First-principles data

Formula & System & Method & Remark & Standard deviation over sites beside voids of the formation energy (charge 0, as a whole molecule) [eV] \\
\hline
one added water molecule (whole or as two hydroxyls) in amorphous In-Zn oxide (In:Zn = 1:3) & Fermi level at the conduction band minimum, against water vapour & DD-PBE0 & a learned potential made the glass; not checked against measurements, and a related check on crystals missed; without dispersion; the sites that gave a value needn't be typical & 0.33 \\